1. ScZrIrAg (F4̄3m), (110) surface plane, slab thickness = 9.3 Å: r²SCAN work function 3.9 eV
2. Nb₅SnGe₂ (Fmmm), neutral germanium vacancy defect (site 1 of 2), 32 atoms per supercell, pure elements as reference: r²SCAN defect formation energy 2.9 eV
3. La₃NiIr₂Zn₃ (P6̄2m): r²SCAN energy of formation -0.6 eV per atom
4. HfTiAuN (Cmcm), (001) surface plane, slab thickness = 8.6 Å: GGA-PBEsol work function 4.0 eV
5. BeZnTeSe (Pmc2₁): GGA-PBEsol static permittivity 10
6. Y2Rh5P2 (P4/mmm), Se substituting for P, 1 in 8: HSE density of states within about 0.4 eV of the Fermi level 0.306 states/eV per atom
7. MgRhPdZn (F4̄3m), (110) surface plane, slab thickness = 6.4 Å: r²SCAN+SOC surface energy 1.6 J/m²
8. Ni2Cu3Al3 (P-62m), In substituting for Al, 1 in 9: LDA (remark: doubtful: it includes the strain energy of another functional's geometry) substitution energy 1.3 eV
9. BaSrCu₂O₈ (P1): r²SCANh (remark: doubtful: it includes the strain energy of another functional's geometry) energy of mixing from BaCuO4 and SrCuO4 in the P-1 structure 7.295 meV/atom
10. Ga3Al3N5P (Cm), neutral Ga vacancy (site 3 of 3), 36-atom cell: r²SCAN mean outward shift of the defect site's first shell of neighbours 0.312 Å, largest shift of a host atom 0.318 Å
11. VPt₇ (I4/mmm), (100) surface plane, slab thickness = 9.7 Å: GGA-PBEsol density of states within about 0.2 eV of the Fermi level 1.139 states/eV per atom, spin polarisation near the Fermi level 18.34 %, largest spin moment on one atom 0.985 μB
12. rhombohedral indium(II) selenide, iridium on the indium site (site 2 of 2), 1 in every 14 substituted: r²SCAN+rVV10 net spin moment of the cell 2 μB, largest spin moment on one atom 0.943 μB
13. HfTa₄Ir₅ (P4/mmm): HSE (remark: doubtful: it includes the strain energy of another functional's geometry) energy of formation -0.7 eV per atom
14. Sr₄Zn₂SbP₃ (Cm): AM05 (remark: doubtful: it includes the strain energy of another functional's geometry) energy of formation -0.9 eV per atom
15. ZrSn₂SSe₅ (Cm), two-dimensional crystal, 1 monolayer: rVV10 energy of formation -0.5 eV per atom
16. In₄AlP₂Sb₃ (Cm), (010) surface plane, slab thickness = 8.7 Å: r²SCAN calculated band gap 1.3 eV